Simulation summary

r2SCAN+rVV10 run on cubic (zinc blende) AlN with 8.33% cation substitution by Ti and 8.33% anion substitution by C, cell and ions relaxed to zero stress, single Al₄₄Ti₄C₄N₄₄ SQS cell finished: effective coordination number (ECN) of C = 4.0, mean C bond length = 1.948 Å